Calculated properties

Task: estimate the LDA result for trigonal YLuIn2O6 [P-3m1, no. 164] (remark: doubtful).
Answer: hole eff. mass (directional harmonic avg.) 1.246 m_e

Q: What does optB88-vdW give for trigonal SrTlO6I [P312, no. 149] (remark: doubtful)?
A: The hole eff. mass (directional harmonic avg.) is 4.902 m_e.

Q: What does vdW-DF-cx give for monoclinic Sr2Bi2O7 [C2/m, no. 12] (remark: doubtful)?
A: The hole eff. mass (directional harmonic avg.) is 2.311 m_e.

Task: estimate the LDA result for monoclinic InBiS [C2/m, no. 12].
Answer: hole eff. mass (directional harmonic avg.) 0.161 m_e

Task: estimate the PBEsol result for InGaAl8As4P6 [Pm].
Answer: hole eff. mass (directional harmonic avg.) 0.272 m_e, G_VRH 42.16 GPa, Hill-averaged Young's modulus 107.3 GPa, median photon energy hν for optical transitions 4.406 eV and VRH Poisson's ratio 0.272

Task: estimate the r2SCAN result for tetragonal KAu2P [I-42d, no. 122].
Answer: hole eff. mass (directional harmonic avg.) 0.312 m_e

Q: What does revTPSS give for trigonal Ba3Y2MoO9 [P-3m1, no. 164]?
A: The hole eff. mass (directional harmonic avg.) is 1.228 m_e.

Q: What does r2SCAN give for monoclinic Zr4Fe2Pt2SbAs3 [C2, no. 5]?
A: The hole eff. mass (directional harmonic avg.) is 1.127 m_e.

Task: estimate the r2SCAN result for Ga2Al3NP4 [R3m].
Answer: hole eff. mass (directional harmonic avg.) 0.317 m_e

Q: What does r2SCAN+D3(BJ) give for monoclinic C8H18N4O6 [P2_1/c, no. 14] (remark: doubtful)?
A: The hole eff. mass (directional harmonic avg.) is 6.642 m_e.

Task: estimate the rev-vdW-DF2 result for SnGe3Se3Te [Pm] (+3.38% shear strain between [010] and [100]).
Answer: hole eff. mass (directional harmonic avg.) 0.348 m_e, strain energy per atom 3.253 meV/atom and shear stress 1.188 GPa

Q: What does LDA give for monoclinic Pb2Hg2SSe3 [Cm, no. 8] (remark: doubtful: the gap is so narrow that the bands may be inverted)?
A: The hole eff. mass (directional harmonic avg.) is 0.366 m_e.

Task: estimate the PBEsol result for orthorhombic FeS2 (-1.2% uniaxial strain along [010]).
Answer: hole eff. mass (directional harmonic avg.) 0.751 m_e, strain energy per atom 2.629 meV/atom and uniaxial stress (+ tensile, − compressive) -5.463 GPa

Q: What does TASK give for triclinic C3H6N8O6 [P-1, no. 2] (at 2 GPa) (remark: doubtful)?
A: The hole eff. mass (directional harmonic avg.) is 4.396 m_e.

Task: estimate the r2SCAN result for TlLi2BiCl6 [R-3] (at 0.5 GPa).
Answer: hole eff. mass (directional harmonic avg.) 0.803 m_e

Task: estimate the r2SCAN+D3(BJ) result for monoclinic In3GaS4 [Cm, no. 8] (+1% biaxial strain in the (100) plane).
Answer: hole eff. mass (directional harmonic avg.) 0.337 m_e, strain energy per atom 1.583 meV/atom and average in-plane stress (tensile positive) 1.033 GPa

Task: estimate the PBEsol result for rhombohedral Cd8SeTe7 [R3m, no. 160].
Answer: hole eff. mass (directional harmonic avg.) 0.137 m_e

Q: What does TASK give for tetragonal Al2Te3 [I4_1md, no. 109]?
A: The hole eff. mass (directional harmonic avg.) is 0.509 m_e.

Task: estimate the r2SCAN result for monoclinic K4Pt2Te3Se [Cm, no. 8] (+1.6% biaxial strain in the (100) plane).
Answer: hole eff. mass (directional harmonic avg.) 1.427 m_e, strain energy per atom 3.202 meV/atom and average in-plane stress (tensile positive) 1.030 GPa

Task: estimate the PBEsol+D3 result for ZnSiO3 [R32] (-1% biaxial strain in the (0001) plane) (remark: doubtful).
Answer: hole eff. mass (directional harmonic avg.) 1.271 m_e

Q: What does PBEsol give for BaAlBO3F2 [P63/m] (at 8 GPa) (remark: doubtful)?
A: The hole eff. mass (directional harmonic avg.) is 5.070 m_e.

Task: estimate the PBEsol result for trigonal BeCd5Te6 [P3m1, no. 156] (-2.4% biaxial strain in the (11-20) plane).
Answer: hole eff. mass (directional harmonic avg.) 0.231 m_e, strain energy per atom 7.919 meV/atom and average in-plane stress (tensile positive) -1.546 GPa

Task: estimate the PBEsol result for tetragonal TaO2 [I4_1/a, no. 88].
Answer: hole eff. mass (directional harmonic avg.) 1.615 m_e

Task: estimate the TPSS result for orthorhombic MgSnO3 [Cmcm, no. 63] (remark: doubtful).
Answer: hole eff. mass (directional harmonic avg.) 2.016 m_e

Task: estimate the r2SCAN+SOC result for monoclinic CCl3F3Si [C2/m, no. 12] (remark: doubtful).
Answer: hole eff. mass (directional harmonic avg.) 3.330 m_e

Q: What does PBEsol give for antiferroelectric PbZrO3 (+2% biaxial strain in the (001) plane)?
A: The hole eff. mass (directional harmonic avg.) is 0.661 m_e, the strain energy per atom is 7.991 meV/atom and the average in-plane stress (tensile positive) is 4.251 GPa.

Task: estimate the LDA+U result for Cs2UO2Cl4 [C2/m] (+1.5% biaxial strain in the (001) plane) (remark: doubtful).
Answer: hole eff. mass (directional harmonic avg.) 3.980 m_e

Q: What does PBEsol give for tetragonal Cd4ZnSeTe4 [I-4m2, no. 119]?
A: The hole eff. mass (directional harmonic avg.) is 0.142 m_e, the G_VRH is 15.75 GPa, the Hill-averaged Young's modulus is 42.32 GPa, the elastic stiffness constant C11 is 70.65 GPa and the elastic stiffness constant C12 is 26.09 GPa.

Q: What does r2SCAN give for monoclinic Mo3SSe5 [Cm, no. 8]?
A: The hole eff. mass (directional harmonic avg.) is 0.869 m_e.

Task: estimate the r2SCAN-L result for tetragonal CsRb2TcO4 [I-4, no. 82] (remark: doubtful).
Answer: hole eff. mass (directional harmonic avg.) 5.240 m_e

Task: estimate the r2SCAN result for Be2Zn3S5 [R3m].
Answer: hole eff. mass (directional harmonic avg.) 0.521 m_e

Task: estimate the r2SCAN result for Na2LaSbSe4 [P2/m].
Answer: hole eff. mass (directional harmonic avg.) 0.446 m_e